First-principles data

When interstitial Mo in monoclinic HfO2 (P21/c) (in its lowest form at each charge) is calculated with DD-r²SCAN (remark: the supercell may bias an open shell's anisotropy; not checked against measurements), the sensitivity of the defect formation energy to biaxial tensile strain in the (001) plane, charge state +1, electron chemical potential at the VBM is -82 meV/% and the strain coefficient of the formation energy for uniaxial stress along [100], tension positive, charge state q = +1, EF = VBM is -93 meV/%. When B on Si's site next to interstitial Cu in α-quartz SiO2 (P3221) (in its lowest form at each charge) is calculated with DFT (r2SCAN) (remark: the supercell may bias an open shell's anisotropy; not checked against measurements), the sensitivity of the defect formation energy to biaxial tensile strain in the (001) plane, charge state +1, electron chemical potential at the VBM is 9 meV/%, the strain derivative of the defect formation energy for uniaxial stress along [100] (tensile strain positive), charge state +1, EF at the VBM, minimum over defect orientations is -23 meV/% and the upper limit over orientations of the formation energy vs. tensile strain slope, uniaxial stress along [100], charge +1, Fermi energy at the valence band edge is 27 meV/%.